According to r²SCAN+rVV10, AcTe₃ [Cmcm] has a ρ of 7.38 g/cm3, an energy relative to competing phases of 11 meV atom⁻¹, a cohesive energy Ec of 4.09 eV/atom and a DOS at the Fermi level of 0.20 per eV per atom.
At the r2SCAN level, LaPdGa [Pnma] shows a ρ of 8.03 g/cm3, an energy relative to competing phases of -27 meV atom⁻¹, a cohesive energy Ec of 4.51 eV/atom and a DOS at the Fermi level of 0.42 per eV per atom.